[LDA on r2SCAN+rVV10 geometries] free-standing fluorite-type CeO2 (Fm-3m) nanosheet with (111) faces and 5 cation layers, HCl coverage of 3 per 51 Å² on each side (remark: not checked against measurements): surface energy per unit area (mean of both faces, relative to the crystal and free HCl at 0 K) = -0.3 J m-2, film energy relative to the bulk cubic (fluorite, Fm-3m) phase and free HCl molecules at 0 K = -87.1 meV per cation, binding energy per adsorbed HCl relative to the pristine film (negative for favorable binding) = -1.372 eV
[PBEsol on r2SCAN+rVV10 geometries] free-standing HfO2 slab (parent phase: polar orthorhombic Pca21, orientation: (010), cation layers: 6), bare slab, polar direction along c (remark: not checked against measurements; it may have no barrier to the lower form; only metastable): surface energy per unit area (mean of both faces) = 1.9 J m-2, energy above the bulk monoclinic (P21/c) polymorph = 584.5 meV per cation, size of the vacuum-level shift from one face to the other = 0.00 eV
[r2SCAN on r2SCAN+rVV10 geometries] free-standing TiO2 in the rutile structure (P42/mnm, (001) slab, thickness = 10 cation layers), 2×2, N-substituted faces, 2 × (2 N in place of 3 O) on each side per 84 Å² cell (remark: not checked against measurements): surface energy per unit area (mean of both faces, relative to the crystal and free NH3 and H2O at 0 K) = 3.3 J m-2, reaction energy per 3 O replaced by 2 N in the bare film, consuming NH3 and releasing H2O (negative if favorable) = 4.849 eV, size of the vacuum-level shift from one face to the other = 0.42 eV
[LDA on r2SCAN+rVV10 geometries] free-standing ZrO2 slab (parent phase: antipolar orthorhombic Pbca, orientation: (100), cation layers: 6), hkl relative to a 10.1 Å × 5.3 Å × 5.1 Å cell, unpassivated (remark: not checked against measurements; it may have no barrier to the lower form; only metastable): surface energy per unit area (mean of both faces) = 1.9 J m-2, energy above the bulk monoclinic (P21/c) polymorph = 569.0 meV per cation, size of the vacuum-level shift from one face to the other = 0.00 eV